r2SCAN with hybrid band edges run on amorphous SrZrO3 on GaN (remark: a learned potential made the glass; this method failed a lab check: barrier for electrons) finished: electron injection barrier = 1.607 eV
hybrid DFT (HSE06) run on interstitial fluorine at the interface between C49-TiSi2(010) and Si(001), impurity sheet density 1.69×10¹⁴ cm⁻² (remark: another sort of site lies lower; this method puts another site lower; a lone dopant may differ; an idealized interface; the same calculation in r2SCAN failed its lab check) finished: n-type Schottky barrier ΦBn = 0.60 eV, barrier height for hole injection from the contact = 0.55 eV
r2SCAN+rVV10 with HSE06 band edges run on Pd(111)/ZrO2(210) (polar orthorhombic hafnia type) finished: Schottky barrier height for electrons = 2.77 eV
r2SCAN with hybrid band edges run on a-Al0.5Ti0.5O1.5N0.17 on top of 3C-SiC (remark: a learned potential made the glass; this method failed its lab check) finished: electron injection barrier = 0.93 eV, hole injection barrier = 1.72 eV
r2SCAN with hybrid band edges run on amorphous Hf0.9Si0.1O2 on Si (remark: a learned potential made the glass; this method failed its lab check) finished: electron injection barrier = 1.473 eV, hole injection barrier = 3.889 eV
r2SCAN with HSE06 band edges run on Ti3Pt5/O-terminated diamond(110) Schottky contact (remark: this method failed its lab check) finished: Schottky barrier height for electrons = 2.91 eV, Schottky barrier height for holes = 2.39 eV
r2SCAN+rVV10 with HSE06 band edges run on I-4 Zr3Te(110) on F-43m GaN(110) (remark: this method failed a lab check: a barrier's change between two metals on one substrate) finished: Schottky barrier height for electrons = 0.58 eV, Schottky barrier height for holes = 2.42 eV
r2SCAN+rVV10 with HSE06 band edges run on Pnnm CuSe2(010)/F-43m ZnS(100) (remark: this method failed a lab check: a barrier's change between two metals on one substrate) finished: Schottky barrier height for electrons = 2.87 eV, Schottky barrier height for holes = 0.54 eV